PET-OMat-S (machine-learned potential) predicts that Sc₄MnAl₃ (P4/mmm, No. 123) (remark: doubtful: it relaxed to a cell whose proportions differ from the given one's by over 8%) has an atomic volume of 18 Å^3/atom.

HISS predicts that a neutral Zn-on-Pd antisite in SrPdZnGa2 (I-4m2) (25-atom cell) has a D(E) averaged from about 0.4 eV below to about 0.4 eV above EF of 0.361 states/eV per atom.

r²SCAN predicts that the (010) surface of Mo2SiGe3 (Cm) (8.2 Å film) has an avg. NN distance rNN of 2.590 Å, an extent of the slab's atomic coordinates along the surface normal of 6.705 Å and a closest atom–atom distance of 2.496 Å.

LDA predicts that Mg2Al3GaO8 (R-3m) (remark: doubtful) has a directional harmonic mean hole mass ⟨1/mh*⟩⁻¹ of 2.148 m0.

HSE06 predicts that the neutral Ge vacancy (next to 2 Ge and 2 Si) in Si₃Ge₂Sn (P1, No. 1) (supercell of 48 atoms) has a calculated occupied-unoccupied gap of 0.000 eV.

r2SCAN+D3(BJ)-ATM predicts that the neutral Sc vacancy (next to 6 S) in Sc₄SbS₃ (P6₃/mmc, No. 194) (supercell of 48 atoms) has a D(E) averaged from about 0.4 eV below to about 0.4 eV above EF of 0.451 states/eV per atom.

GGA-PBEsol predicts that xenotime-type scandium arsenate has a me* of 0.50 m0.

r²SCAN predicts that BaCuTe₂ (P4/nmm, No. 129) has a D(E) averaged from about 0.4 eV below to about 0.4 eV above EF of 0.299 states/eV per atom.

PET-OMat-S (machine-learned potential) predicts that a Cr-for-Si substitution (9-fold site) in pentatantalum trisilicide (Fmmm, No. 69) (substituted fraction x = 1/12) has a ΔE_sub of 2.5 eV.

HSE06 predicts that a nanosheet of h-boron nitride (P6₃/mmc, No. 194) (2-layer) has a calculated Eg of 5.7 eV. In experiments on BN (hexagonal, P63/mmc), the band gap is 5.9 eV (monolayer, 298 K, approximate value).

GGA-PBEsol gives a film with its surfaces parallel to the (110) planes of MgYPdAu (thickness ~12 Å, Zn replacing the outermost Au atoms) a D(E) averaged from about 0.2 eV below to about 0.2 eV above EF of 0.630 states/eV per atom.

HSE12 predicts that a film with its surfaces parallel to the (110) planes of molybdenum phosphide (thickness ~8 Å, As replacing the outermost P atoms) has a D(E) averaged from about 0.2 eV below to about 0.2 eV above EF of 0.476 states/eV per atom.